DFT results

[HSE06] AlBN2 in Pm, +2% axial strain along [100] at fixed cross-section: computed band gap E_g = 2.75 eV
[LDA (VWN)] NbNi2Si2 in P4/mbm: computed band gap E_g = 0.00 eV
[r2SCAN] CsKSbF6 in P3m1: computed band gap E_g = 0.00 eV
[Hartree-Fock] GaO in Immm, under 8 GPa pressure: computed band gap E_g = 10.04 eV